Simulation summary

## IrMn2S6 [P-1, No. 2]
r²SCAN+rVV10 results
dE_g/dP: -0.5 meV/GPa
calculated bandgap volume deformation potential αV: 0.02 eV
calculated derivative of the smallest direct gap with respect to ln V: 0.02 eV
logarithmic derivative of the magnetic moment with respect to volume: 0.24
inverse volume compressibility: 31.9 GPa

## rock-salt LiH
r2SCAN meta-GGA results
dE_g/dP: -17.4 meV/GPa
calculated bandgap volume deformation potential αV: 0.63 eV
calculated derivative of the smallest direct gap with respect to ln V: 0.63 eV
inverse volume compressibility: 36.3 GPa
measured: bulk modulus = 32.35 GPa (298 K, adiabatic)

## Ca2TiGeO6 [P4/mmm]
r2SCAN meta-GGA results
dE_g/dP: 17.3 meV/GPa
calculated bandgap volume deformation potential αV: -3.47 eV
calculated derivative of the smallest direct gap with respect to ln V: -3.61 eV
inverse volume compressibility: 201 GPa

## La3NbO7 [Cmcm]
r2SCAN meta-GGA results
dE_g/dP: -10.2 meV/GPa
calculated bandgap volume deformation potential αV: 1.27 eV
calculated derivative of the smallest direct gap with respect to ln V: 1.55 eV
inverse volume compressibility: 124 GPa